First-principles data

Q: What does rev-vdW-DF2 give for (CH3)3CN adsorbed on the Mo(111) surface?
A: The shortest bond from adsorbate N to surface Mo is 2.13 Å, the longest C-C bond length within the adsorbate is 1.54 Å and the C-N bond length within the adsorbate is 1.51 Å.